First-principles data

r²SCAN gives As1 Ca1 Rh1 (space group P2_13, No. 198) an interband part of Im ε(ω) at a photon energy of 0.5 eV of 41, an interband part of Im ε(ω) at a photon energy of 0.75 eV of 42, an interband part of Im ε(ω) at a photon energy of 1 eV of 35, an interband part of Im ε(ω) at a photon energy of 1.25 eV of 24, an interband part of Im ε(ω) at a photon energy of 1.5 eV of 15 and an interband part of Im ε(ω) at a photon energy of 2 eV of 17.

r²SCAN predicts that Cr1 H2 Li3 O2 (space group Cmmm, No. 65) has an energy above the convex hull of 0.0 meV per atom, a crystal binding energy relative to isolated atoms of 3.79 eV/atom and a theoretical density of 2.77 g/cm3.

HSE06 predicts that C13H10Cl2N2PtS (space group P-1, No. 2) has a computed smallest direct gap of 2.31 eV, a computed band-gap energy (incl. SOC) of 2.25 eV and a computed SOC-corrected minimum direct gap of 2.28 eV.

r2SCAN+rVV10 predicts that Rb2MnZrS4 (space group Fddd) has a Vzz(Rb) of 2.81 ×10²¹ V/m², a η of the EFG at Rb of 0.05, a Rb NQCC (absolute value) of 9.08 MHz, a highest pure quadrupole resonance frequency of rubidium of 4.54 MHz, a Vzz(Mn) of -3.50 ×10²¹ V/m² and a η of the EFG at Mn of 0.16.

r²SCAN gives P3 Pt7 Sr2 Ta1 (space group I-4m2, No. 119) a formation energy of -0.94 eV/atom.

r²SCAN predicts that Cu1 Ga1 Rh2 Y4 (space group P4/mmm, No. 123) has a (ρλ)_max (worst transport axis) of 13.1 ×10⁻¹⁶ Ω m².

r²SCAN predicts that Gd1 H1 O1 Se1 (space group P2_1/m, No. 11) has a nearest-neighbour O–H distance of 0.97 angstrom, a nearest-neighbour Gd–O distance of 2.38 angstrom and a nearest-neighbour H–Se distance of 2.83 angstrom.

r2SCAN+rVV10 predicts that Cs1 K2 Se4 V1 (space group I-42m, No. 121) has a cell volume per atom of 36.1 Å³ per atom.

r²SCAN gives Ge2 Mn1 Ru1 Y1 (space group I-4m2, No. 119) a total magnetic moment per atom of 0.58 μB/atom.

r²SCAN predicts that Ga2SiO4F2 (space group Pnma) has a cell volume per atom of 10.3 Å³ per atom.

r²SCAN gives Li2 Pa1 Se4 Y1 (space group P2/m, No. 10) a total magnetic moment per atom of 0.00 μB/atom.

r2SCAN+U+rVV10 gives titanium oxybromide (space group Pmmn, No. 59) a m*h,a of 1.8 mₑ, an effective mass of holes in the b direction of 5.7 mₑ and an effective mass of holes in the c direction of 10 mₑ.